When a surface Al atom (bonded to 9 Al, and to Mo of the adsorbate; 1.5 Å below the adsorbate-free surface's top heavy atom) beside the adsorbed product of the step MoCl4* → MoCl3* + Cl* (earlier: MoCl5 dissociates at its bond to Cl) on bare Al(111) (coverage 0.91 per nm²) is calculated with r²SCAN+rVV10 (remark: the product may have lower forms), the d_min(Al–Al) is 2.74 Å, the Al-Al bond length (max) is 3.00 Å and the d(Al–Mo_ads) is 2.82 Å.